Nb$_{6}$MoRu in No. 139 / r2SCAN / ΔE$_{f}$: -0.17 eV atom⁻¹